r²SCAN+SOC gives a neutral Sn-on-Se antisite in LaSnSe (I4/mmm) (30-atom cell) a density of electronic states g(E) within roughly 0.4 eV on either side of the Fermi level of 0.317 states/eV per atom.
DFT-PBEsol gives cubic CuSbSe (P2₁3, #198) a density of electronic states g(E) within roughly 0.4 eV on either side of the Fermi level of 0.461 states/eV per atom, a Voigt–Reuss–Hill shear modulus of 21.43 GPa, an E_Hill of 59.05 GPa, an elastic modulus C11 of 103.8 GPa, an elastic modulus C12 of 68.99 GPa and an elastic modulus C44 of 24.63 GPa.
DFT-HSE06 gives trigonal Rh₅Co₇ (P3m1, #156) a density of electronic states g(E) within roughly 0.4 eV on either side of the Fermi level of 0.451 states/eV per atom, a spin polarization P close to the Fermi level of -33.27 % and a largest on-site spin moment of 2.403 μB.
BEEF-vdW predicts that tetragonal CoNi₂AgAl₄ (P4/mmm, #123) has a density of electronic states g(E) within roughly 0.4 eV on either side of the Fermi level of 0.440 states/eV per atom, a spin polarization P close to the Fermi level of -14.16 % and a largest on-site spin moment of 0.612 μB.
MS-B86bl gives monoclinic SbTe₅ (P2/m, #10) a density of electronic states g(E) within roughly 0.4 eV on either side of the Fermi level of 0.438 states/eV per atom.
DFT-HSE06 gives substitutional Zr on the Y site in ThSi2-type YSi₂ (I4₁/amd, #141) (1 in every 10 substituted) a density of electronic states g(E) within roughly 0.4 eV on either side of the Fermi level of 0.335 states/eV per atom.
DFT-PBEsol predicts that substitutional Cd on the Cu site in L12-ordered Au₃Cu (1 in every 8 substituted) has a density of electronic states g(E) within roughly 0.4 eV on either side of the Fermi level of 0.303 states/eV per atom.
DFT-r2SCAN predicts that substitutional Li on the Nb site (3-fold site) in hexagonal Nb₄AlC₃ (P6₃/mmc, #194) (4.17% Li-doped) has a density of electronic states g(E) within roughly 0.4 eV on either side of the Fermi level of 0.273 states/eV per atom.
DFT-HSE06 predicts that a neutral Pt-on-Ta antisite in TaPt (P4/nmm) (32-atom cell) has a density of electronic states g(E) within roughly 0.4 eV on either side of the Fermi level of 0.452 states/eV per atom.
mBEEF predicts that CsRbCd2Sb2 (P4mm) has a density of electronic states g(E) within roughly 0.4 eV on either side of the Fermi level of 0.121 states/eV per atom.
SG4 gives Pt substituting for Au in AuCu2In (I-4m2) (1 in 9) a density of electronic states g(E) within roughly 0.4 eV on either side of the Fermi level of 0.309 states/eV per atom.
DFT-HSE06 gives substitutional Nb on the W site in monoclinic Ta₂W (C2/m, #12) (1 in every 12 substituted) a density of electronic states g(E) within roughly 0.4 eV on either side of the Fermi level of 0.817 states/eV per atom.
DFT-HSE06 gives substitutional Ta on the vanadium site (site 1 of 3) in monoclinic V₅Ni (C2/m, #12) (1 in every 20 substituted) a density of electronic states g(E) within roughly 0.4 eV on either side of the Fermi level of 0.757 states/eV per atom.
HISS gives a neutral Ru monovacancy in tetragonal RuPtNi₂Al₄ (P4mm, #99) (32 atoms/cell) a density of electronic states g(E) within roughly 0.4 eV on either side of the Fermi level of 0.285 states/eV per atom.
DFT-r2SCAN gives tetragonal VMo₈ (I4/mmm, #139) a density of electronic states g(E) within roughly 0.4 eV on either side of the Fermi level of 0.575 states/eV per atom.
optB88-vdW gives a neutral As vacancy in AsP3 (R3m) (64-atom cell) a density of electronic states g(E) within roughly 0.4 eV on either side of the Fermi level of 0.197 states/eV per atom.
DFT-PBEsol gives a neutral Pd monovacancy (site 1 of 2) in tetragonal Pd₆CuGa (P4/mmm, #123) (32 atoms/cell) a density of electronic states g(E) within roughly 0.4 eV on either side of the Fermi level of 0.876 states/eV per atom.
DFT-PBEsol gives a neutral Cu monovacancy (next to 2 Au, 3 Cu and 5 Sn) in triclinic AuCu₅Sn₄ (P1, #1) (30 atoms/cell) a density of electronic states g(E) within roughly 0.4 eV on either side of the Fermi level of 0.338 states/eV per atom.
DFT-r2SCAN gives a neutral Co monovacancy (site 1 of 2) in tetragonal Mn₄RhCo₃ (I4/mmm, #139) (32 atoms/cell) a density of electronic states g(E) within roughly 0.4 eV on either side of the Fermi level of 0.751 states/eV per atom, a spin polarization P close to the Fermi level of 52.97 %, a total spin magnetic moment of the cell of 66.54 μB and a largest on-site spin moment of 3.468 μB.
DFT-PBEsol gives substitutional Cd on the Ti site in NiAs-type TiSe (1 in every 18 substituted) a density of electronic states g(E) within roughly 0.4 eV on either side of the Fermi level of 0.669 states/eV per atom.
DFT-PBEsol predicts that a neutral In vacancy in ZrAuIn (P63/mmc) (36-atom cell) has a density of electronic states g(E) within roughly 0.4 eV on either side of the Fermi level of 0.461 states/eV per atom.
MS-B86bl gives a neutral Ir monovacancy in cubic BaIr₂ (P4₃32, #212) (24 atoms/cell) (remark: doubtful: the cell's symmetry or starting geometry may have kept it from a lower structure) a density of electronic states g(E) within roughly 0.4 eV on either side of the Fermi level of 0.710 states/eV per atom.
r²SCAN+SOC predicts that a neutral Ti-on-Ru antisite defect (site 1 of 3) in tetragonal Ti₄Ru₅Si (P4/mmm, #123) (40 atoms/cell) has a density of electronic states g(E) within roughly 0.4 eV on either side of the Fermi level of 0.354 states/eV per atom.
DFT-r2SCAN gives Al substituting for Ni (next to 8 Cu and 4 Ni) in RhNi5Cu6 (P2/m) (1 in 10) a density of electronic states g(E) within roughly 0.4 eV on either side of the Fermi level of 1.048 states/eV per atom, a spin polarization P close to the Fermi level of -38.95 %, a total spin magnetic moment of the cell of 4.057 μB and a largest on-site spin moment of 0.630 μB.